Computed values

YRh2B2C, slab model of the (100) surface, approx. thickness 8 Å, Cu instead of the outermost Rh by r2SCAN → N(E) within ~0.2 eV of E_F 0.380 states/eV per atom, spin polarization P close to the Fermi level 24.49 %, largest on-site spin moment 0.161 μB
ThPt2 (space group I4/mmm, no. 139), (100) face, 8.3 Å thick layer by HLE17 → N(E) within ~0.2 eV of E_F 0.702 states/eV per atom